Calculated properties

transition state for diffusion of B into the Si/Ti-terminated C54-TiSi2(131) surface, axes a < b < c, 1.4 B atoms/nm², between its most stable site on the surface and that up to 2.15 Å deep | rev-vdW-DF2 (remark: the saddle leads to a state with a displaced host atom) | height of the boron atom over the uppermost atoms of the pristine surface -1.23 Å | B–Si nearest-neighbour distance 2.02 Å | B–Ti nearest-neighbour distance 2.31 Å | AIM atomic charge q_B -1.51 e
amorphous In-Ga oxide (In:Ga = 1:5), Ga atom (bonded to 4 O at 1.79 to 1.89 Å), defect-free, quenched sample 4 | HSE06 on r2SCAN geometries (remark: such values missed their lab check; a learned potential made the glass) | gallium-71 quadrupolar coupling C_Q 19.5 MHz
Pt2Al3 (space group P-3m1), free-standing 1.9 nm thick (10-10) film, 16 atomic layers, both faces Al-terminated, 300 K, current along [1-210], by projection on atomic spheres | DFT-r2SCAN | fraction of the ballistic conductance carried by layer 7 from the top (Al) 1.4 % | layer-resolved ballistic conductance fraction (layer 8 from the top, mixed Al–Pt plane) 9.8 %
amorphous mixed oxide of indium, gallium and zinc in the atomic proportions 2:1:2, O atom (bonded to 3 In and 1 Ga at 2.04 to 2.29 Å), quenched sample no. 7, free of defects | DFT-r2SCAN (remark: such values missed their lab check; a learned potential made the glass) | ¹⁷O quadrupolar coupling constant C_Q -2.86 MHz | quadrupole asymmetry parameter η 0.27
BN (space group F-43m), interstitial H, net spin 1 μB at charge 0 and 0 μB at charge -1, in a metastable form at charge 0 | HISS (remark: such values missed their lab check) | E(q = 0, R$_{eq}$ of q = -1) − E(q = 0, R$_{eq}$ of q = 0) 2.11 eV | Huang–Rhys factor S for relaxation in charge state 0 from the geometry of charge state -1 19 | ħω_eff, charge state q = 0, along the 0/-1 configuration coordinate 110 meV | E(q = -1, R$_{eq}$ of q = 0) − E(q = -1, R$_{eq}$ of q = -1) 1.38 eV | Huang–Rhys factor S for relaxation in charge state -1 from the geometry of charge state 0 12 | ħω_eff, charge state q = -1, along the 0/-1 configuration coordinate 107 meV
amorphous InGaZnO4 with 6.9 OH per nm², band of the antisymmetric C-H stretch of CH3 bonded to C (6 modes per cell) at the reacting site before the step O-H* + O-SiH2(NHtBu)* → (O)2SiH2* + tBuNH2 (earlier: SiH2(NHtBu)2 binds at O-H and loses NHtBu as tBuNH2), 1.2 nm² cell | r2SCAN+rVV10 (remark: such values missed their lab check in r2SCAN+rVV10; one small patch, and a learned potential made the glass) | minimum harmonic wavenumber among the band's modes 3059 cm-1 | harmonic wavenumber of the highest mode in the band 3104 cm-1 | harmonic frequency ω seen with the IR field perpendicular to the surface plane 3074 cm-1 | harmonic frequency ω as probed by a surface-parallel IR field 3094 cm-1
amorphous In-Ga oxide (In:Ga = 1:2), O atom (neighbours Ga at 1.93 Å (which has 5 O), Ga at 2.04 Å (5 O), In at 2.28 Å (6 O), In at 2.32 Å (6 O)), defect-free, quenched sample 4, 1 eV broadening, energy scale calibrated to ZnO's measured peak | LAK with a full core hole on r2SCAN geometries (remark: not checked against measurements; a learned potential made the glass) | σ$_{peak}$ (O K-edge absorption, 1st of 3 peaks) 1.28 Mb | cross section at the 2nd of 3 maxima in the O K-edge NEXAFS 0.81 Mb | σ$_{abs}$ at the 3rd of 3 O K-edge peaks 0.39 Mb
Si vacancy near the interface of Hf$_{0.5}$Zr$_{0.5}$O$_{2}$/SiO$_{2}$ on Si (001), in Si, 1.7 Å from interface 1 (upper Si(001) face in contact with SiO$_{2}$), site coordinated by 4 Si | DFT-HSE06 (remark: one site in one model; one charge is only metastable; a nearby site is lower; a lower state of another sort isn't counted; includes a wider rearrangement of the stack; not converged with the cell's size; this method missed its lab check) | optical (vertical) transition level ε$_{opt}$(-1→-2) above the valence band edge of Si 1.20 eV | reorganisation energy released in charge state -2 after vertical charge transition from -1 0.06 eV | optical (vertical) transition level ε$_{opt}$(-2→-1) above the valence band edge of Si 0.84 eV | reorganisation energy released in charge state -1 after vertical charge transition from -2 0.30 eV | configuration coordinate displacement ΔQ for the -1/-2 transition 4.9 amu^½ Å
magnesium- and hafnium-codoped wurtzite Al$_{0.75}$Sc$_{0.25}$N, with 8.33% and 8.33% of cation sites occupied, respectively, unstressed, one Al$_{28}$Sc$_{12}$Hf$_{4}$Mg$_{4}$N$_{48}$ SQS, uniform polarity inversion across the flat-layer hexagonal state | DFT-PBEsol (remark: not checked against measurements) | activation barrier for ferroelectric switching 28.1 meV per formula unit | end-point energy difference of the switching path (final minus initial) at fixed dopant arrangement 5.2 meV per formula unit | P$_{s}$ = ΔP/2 along the c axis 101.3 μC cm⁻²
amorphous In-Ga oxide (In:Ga = 1:1), O atom (neighbours Ga at 1.87 Å (which has 5 O), In at 2.09 Å (5 O), In at 2.12 Å (5 O); 2.28 Å from the defect) at an O vacancy (charge +2; the missing O was bonded to 2 In and 2 Ga; nearest metals Ga at 2.0 Å, Ga at 2.1 Å, In at 2.4 Å, In at 2.5 Å and Ga at 3.2 Å), 1 eV broadening, energy scale calibrated to ZnO's measured peak | LAK with a full core hole on r2SCAN geometries (remark: not checked against measurements; a learned potential made the glass) | σ$_{peak}$ (O K-edge absorption, 1st of 2 peaks) 1.17 Mb | cross section at the 2nd of 2 maxima in the O K-edge NEXAFS 0.65 Mb
the reaction SiH3Cl* → SiH2Cl* + H* on Si-terminated tetragonal WSi2(112) precovered with 14.5 Si per nm², 1.24 nm² cell | harmonic transition-state theory on RPBE//rev-vdW-DF2 (remark: the surface itself rearranges; the layer rearranges into a lower form than its reference; an adsorbed state may be short-lived; the search may have missed a lower arrangement of the layer) | log10 k$_{f}$(200 °C) in s⁻¹ 7.6 | log10 k$_{f}$(300 °C) in s⁻¹ 8.2 | log10 k$_{f}$(400 °C) in s⁻¹ 8.7
gaseous Mo(CF3)Cl5, name: pentachloro(trifluoromethyl)molybdenum | binary-encounter-Bethe (BEB) theory on G0W0 levels//ωB97X-D3(BJ) (remark: not checked against measurements) | maximum total electron-impact ionization cross section 26.3 Å² | electron energy at the peak of the ionisation cross section 78 eV
amorphous In-Ga-Zn oxide (In:Ga:Zn = 1:3:2), O atom (bonded to 1 In and 2 Zn; 3.79 Å from the defect) at interstitial H (charge -1; as a hydroxyl; nearest metals Ga at 2.4 Å, Ga at 2.7 Å, Ga at 2.7 Å, Zn at 2.7 Å and Zn at 2.7 Å) | LAK on r2SCAN geometries (remark: such values missed their lab check; a learned potential made the glass; metals trap two of the electrons, and in HSE06 such forms are almost never as stable as charge +1; includes a lasting rearrangement of the glass) | ¹⁷O quadrupolar coupling constant C_Q 5.16 MHz
ruthenium aluminide (RuAl) (space group No. 221), Sb randomly substituted for Al, mean over directions with stationary atoms, defect-to-lattice-site ratio 25.0:100, or 50% of the aluminum positions | PBEsol + Kubo-Greenwood (remark: the extrapolation to zero broadening is over 20% unsure) | residual resistivity ρ$_{0}$ 31.5 μΩ cm | residual resistivity per unit defect concentration 1.3 μΩ cm per % of sites
*Al(CH$_{3}$CH(CH$_{2}$)CH$_{3}$)3Cl → *Al(CH$_{3}$CH(CH$_{2}$)CH$_{3}$)2Cl + *CH$_{3}$CH(CH$_{2}$)CH$_{3}$ on Ni$_{2}$Al$_{3}$(10$\bar{1}$1) (Al-terminated) | harmonic transition-state theory on RPBE//rev-vdW-DF2 (remark: an earlier saddle may be higher) | log10 k$_{f}$(200 °C) in s⁻¹ 9.4 | log10 k$_{f}$(300 °C) in s⁻¹ 10.1 | log10 k$_{f}$(400 °C) in s⁻¹ 10.6 | log10 of the reverse rate coefficient in s⁻¹ per surface site at 300 °C, for unit coverages of the reacting species 3.5
surface reaction ZrCl4* + AlCl2* → AlCl3* + ZrCl3* on Al-terminated D0_23-ZrAl3(110) | harmonic transition-state theory on optB88-vdW//rev-vdW-DF2 (remark: the same calculation in rev-vdW-DF2 missed its lab check on barriers; close to its periodic image, so may depend on the cell's size) | base-10 logarithm of the per-site forward rate constant in s⁻¹ at 200 °C and unit coverages 6.8 | base-10 logarithm of the per-site forward rate constant in s⁻¹ at 300 °C and unit coverages 7.8 | base-10 logarithm of the per-site forward rate constant in s⁻¹ at 400 °C and unit coverages 8.5 | log10 of the reverse rate coefficient in s⁻¹ per surface site at 300 °C, for unit coverages of the reacting species 11.6